Calculated properties

(101)-oriented alpha-cristobalite SiO2 with 4.9 Q3 Si-OH surface sites per nm², band of the O-H stretch of hydrogen-bonded OH bonded to Al and Si (one mode per cell) at the reacting site after the step Al-O-H* + HfCl4 → Al-O-HfCl3* + HCl (earlier: AlMe3 monomer binds at O-H and loses Me as CH4, then H2O replaces the grafted group's Me with OH, releasing CH4 (twice)), 1.6 nm² cell by r2SCAN+rVV10 (remark: such values missed their lab check in r2SCAN+rVV10; the product may have lower forms; rough for a hydrogen-bonded group) -> 0→1 transition wavenumber (Morse oscillator estimate) 2841 1/cm
single Ag adatom at an A step (with a square microfacet) of Cu(111) by transition-state theory on r2SCAN+rVV10 (remark: this method missed its lab check on barriers; the prefactor is assumed, and may be tenfold off) -> step-edge exchange rate per path for adatom descent at 25 °C 1100 s⁻¹, step-edge exchange rate per path for adatom descent at 100 °C 74000 s⁻¹, step-edge exchange rate per path for adatom descent at 250 °C 8.6e+06 s⁻¹, step-edge exchange rate per path for adatom descent at 400 °C 1.2e+08 s⁻¹
zinc-blende ZnS (F-43m), Co on Zn's site by DFT (r2SCAN) -> number of unpaired electrons in the 0 charge state 3, number of unpaired electrons in the -1 charge state 2, local magnetic moment on the Co atom in charge state 0, within its PAW sphere 2.44 Bohr magnetons, local magnetic moment on the Co atom in charge state -1, within its PAW sphere 1.83 Bohr magnetons
gold dialuminide (Fm-3m, cubic), Mg substituting for Au (Mg(Au)) by DFT (r2SCAN) -> net Bader charge of magnesium 1.37 e, Mg magnetic moment 0 Bohr magnetons, defect relaxation volume 8.8 Å^3, nearest Mg–Al separation 2.72 angstrom
reaction Al(CH3)3* → Al(CH3)2* + CH3* on Al/Ni-terminated NiAl(110) precovered with 2.4 dmap per nm², 1.64 nm² cell, dmap: 1-dimethylamino-2-propoxide by RPBE//rev-vdW-DF2 (remark: the layer has a lower arrangement that the search missed; the saddle has no imaginary mode on a rigid slab; the reactant is unbound in this method, so this means little) -> activation barrier relative to the adsorbed reactant 1.00 eV
free-standing rutile (P42/mnm) TiO2(110) slab with 6 cation layers, 2×1 cell, bare, doped with 2 Al for Ti and 1 O vacancy per 38 Å² cell, dopants in the middle layers by one-shot HSE06 on r2SCAN+rVV10 orbitals and geometries (remark: not checked against measurements; one-shot gaps come out too wide in this compound; the k-mesh can miss a band edge) -> E_vac − E_CBM at the surface with the higher vacuum level 4.80 eV, EA (lower-vacuum-level face) 4.45 eV, calculated bandgap energy (counting any surface states) 3.59 eV
gas-phase dissociation Rh(EtCp) → Rh + EtCp by CCSD(T)//ωB97X-D3(BJ) (remark: not checked against measurements; a ground state's spin is unsure; an atom's spin-orbit lowering may be too small) -> ΔE_diss(0 K) 3.28 eV
Si(110) surface with each topmost Si atom bonded to one H atom, etch step (*Si)(*SiH)Si(OH)2 + HF(g) → (*Si)SiF(OH)2 + *SiH2 (HF breaking the Si-Si chain bond; once the site has reacted with 1 H2O), 1.25 nm² cell by RPBE//r2SCAN+rVV10 (remark: r2SCAN+rVV10 missed its lab check on barriers) -> activation energy from the adsorbed state 1.72 eV, ETS (relative to separated reactants) 1.43 eV, reverse barrier height 1.41 eV